Simulation summary

| Crystal | System | Functional | Remark | Stable charge with the Fermi level at the VBM of orthorhombic HfO2 [e] | Stable charge with the Fermi level at the CBM of orthorhombic HfO2 [e] |
|---|---|---|---|---|---|
| missing oxygen atom near the interface of o-HfO₂(100) on a-SiO₂ | 3.0 Å on the HfO₂ (orthorhombic) side of interface 1, site bonded to 4 hafnium atoms | r²SCAN | one site in one model; shallow levels aren't counted | 2 | -2 |
| missing oxygen atom near the interface of o-HfO₂(100) on a-Al₂O₃ | at a depth of 1.3 Å in amorphous Al₂O₃ from interface 1, 3-fold coordinated by Al | r²SCAN | one site in one model; shallow levels aren't counted; includes a wider rearrangement of the stack; a lower structure may be missing | 2 | 0.00 |